Computed values

[r2SCAN+U+rVV10] RbGeVBr6 (P312, no. 149): formation energy from the elements = -1.07 eV per atom
[r2SCAN meta-GGA] dirubidium acetylide (Rb2C2) (Pnma, no. 62): formation energy from the elements = 0.18 eV per atom
[r2SCAN meta-GGA] Ca3Zn3Si (C2/m, no. 12): formation energy from the elements = -0.34 eV per atom
[r2SCAN meta-GGA] CaPt2GeSi (P4/nmm, no. 129): formation energy from the elements = -0.93 eV per atom
[r2SCAN+rVV10] C13H8N4O (P-1): formation energy from the elements = 0.06 eV per atom
[r2SCAN+rVV10] Tl2CuI2F2 (P-1): formation energy from the elements = -1.20 eV per atom
[r2SCAN meta-GGA] Zn2SnS4 (P-42m, no. 111): formation energy from the elements = -0.72 eV per atom
[r2SCAN+U] PbCrF5 (C2/c, no. 15): formation energy from the elements = -2.83 eV per atom
[r2SCAN meta-GGA] Ca2PdSi2 (P4/mbm, no. 127): formation energy from the elements = -0.65 eV per atom
[r2SCAN meta-GGA] Ca2ScPt3Ge4 (P-4m2, no. 115): formation energy from the elements = -0.85 eV per atom
[r2SCAN+rVV10] Rb3Tl3CdBr8 (R-3m, no. 166): formation energy from the elements = -1.35 eV per atom
[r2SCAN meta-GGA] Ca3Pd8Au (R3m, no. 160): formation energy from the elements = -0.58 eV per atom
[r2SCAN+rVV10] La3RuTe (Pnma, no. 62): formation energy from the elements = -0.91 eV per atom
[r2SCAN meta-GGA] Zn2Pt3O8 (C2/m, no. 12): formation energy from the elements = -0.91 eV per atom
[r2SCAN meta-GGA] MnRhTe (F-43m): formation energy from the elements = -0.45 eV per atom
[r2SCAN meta-GGA] TaVW2 (Fm-3m, no. 225): formation energy from the elements = -0.04 eV per atom
[r2SCAN+U] Ba2CaCr2F14 (P2/c, no. 13): formation energy from the elements = -3.41 eV per atom
[r2SCAN meta-GGA] CaMgGa2 (P4/mmm): formation energy from the elements = -0.35 eV per atom
[r2SCAN meta-GGA] TiSnSe2 (P6_3/mmc, no. 194): formation energy from the elements = -0.89 eV per atom
[r2SCAN+rVV10] ScPuI4 (P2/m, no. 10): formation energy from the elements = -1.32 eV per atom
[r2SCAN meta-GGA] Sc3Ni2Ge3 (Cmcm): formation energy from the elements = -0.86 eV per atom
[r2SCAN meta-GGA] LaPtO3 (C2/m, no. 12): formation energy from the elements = -2.19 eV per atom
[r2SCAN meta-GGA] HfZrPt (Pnma, no. 62): formation energy from the elements = -0.84 eV per atom
[r2SCAN meta-GGA] Zr5Sb3Se (P6_3/mcm, no. 193): formation energy from the elements = -0.96 eV per atom